Formula  Symmetry  Case  Method  Remark  Result
Fe2 Ru1 Se3 Te3  No. 31  -  r²SCAN+rVV10  -  bulk elastic modulus 118 GPa
Lu3 Nb1 O7  No. 14  temperature: 300  Boltzmann equation in PET-MAD, on a structure that the potential relaxed and DFT didn't  -  average κL at 300 K (MLIP, BTE) 2.19 W/mK; phonon thermal conductivity in the direction of highest conductivity at 300 K from Boltzmann transport calculations with an ML potential 2.88 W/mK; MLIP-BTE phonon thermal conductivity at 300 K, minimised over all directions 1.53 W/mK; ratio of largest to smallest principal lattice thermal conductivity at 300 K from the phonon Boltzmann equation with a machine-learnt potential 1.88; average isotopically pure lattice thermal conductivity at 300 K (BTE, machine-learning potential) 2.20 W/mK; average phonon broadening relative to mode frequency at 300 K from the BTE with a machine-learning force field 2.88 %
Cd2 K2 Te3  No. 92  -  r²SCAN+rVV10  -  modulus of rigidity (G) 10 GPa; elastic modulus 25 GPa
Bi3 Na1 S5  No. 2  -  HSEsol, of the electrons alone, at long wavelengths  -  index of refraction 3.085; double refraction 0.442
B6 Ti2 Zr1  No. 191  -  r2SCAN meta-GGA  -  atomic volume 9 Å3/atom
N2 Sc1 Ta1  No. 194  -  r2SCAN meta-GGA  -  visible light transmittance of a film 200 nm thick 0.00 %; Q_LSP (−ε′/ε″) at 555 nm 0.00; optical reflectivity at a wavelength of 555 nm 49 %; polarization-dependent reflectance difference (555 nm) 2 points
KHg  P-1  -  phonons alone in r²SCAN, at 300 K  -  r2SCAN electron mean free path at 300 K 9.8 nm
Al1 As4 Ga1 Hg1 Si1  No. 16  (120) facet  r2SCAN meta-GGA  -  γ_surf 0.7 J/m²
Al3 Nb1 O20 Ta2 Ti4  No. 8  -  r2SCAN meta-GGA  -  calculated bandgap energy 2.4 eV
Sn5VO3  P21  -  r2SCAN meta-GGA  -  magnetization M 0.0 μB/atom
beryllium tungstate (BeWO4)  No. 141  -  r2SCAN meta-GGA  -  modulus of rigidity (G) 154 GPa; elastic modulus 392 GPa
barium zinc oxysulfide (BaZnOS)  No. 186  -  r2SCAN meta-GGA  -  magnetization M 0.0 μB/atom
hafnium(IV) selenide (HfSe2)  No. 166  -  rev-vdW-DF2  -  magnetization M 0.0 μB/atom
C1 Hf3 K1 N4 Y1  No. 160  -  r2SCAN meta-GGA  -  atomic volume 14 Å3/atom
N7 Sc6 Ti2  No. 225  -  r2SCAN meta-GGA  -  ρ(300 K) for 8 nm × 8 nm wire from r2SCAN 45.8 μΩ cm
Cd1 Hg1 Te2  No. 122  -  r2SCAN meta-GGA  -  magnetization M 0.0 μB/atom
Be2GaVO6  P-1  -  r2SCAN meta-GGA  -  calculated bandgap energy 1.7 eV
Hf3 S12 Sn5  No. 166  -  r²SCAN+rVV10  -  bandwidth of hyperbolic dispersion 0.34 eV; chroma 12; color coordinate L* 53; a* value 3; CIELAB b* -11; lowest plasma energy ħω_p over all polarisations 0.03 eV
Bi1 In1 Pb2  No. 187  (11-24) facet  r²SCAN+rVV10  perhaps lowered by a distortion  γ_surf 0.4 J/m²
thoreaulite (SnTa2O6)  -  -  r²SCANh  -  calculated bandgap energy 3.0 eV
Hg2 In1 Na1 Te4  No. 82  temperature: 600, bands: hse06, carriers: holes, doping: 19  perturbation theory (r²SCAN)  -  ε∞ (AMSET input) 9.2
K4LiAlO4  Pbca  -  r2SCAN meta-GGA  -  formation enthalpy -2.0 eV/atom
Cu2Mg5Cd3I18  P321  (02-21) surface  r²SCAN+rVV10  perhaps lowered by a distortion  γ_surf 0.2 J/m²
As2 Ir2 Sr1  No. 129  -  r2SCAN meta-GGA  -  calculated density 11.01 g/cm3; signed distance to the hull of all other phases (positive above) 61 meV/atom; cohesive energy per atom 5.02 eV/atom; density of states at the Fermi energy 0.35 per eV per atom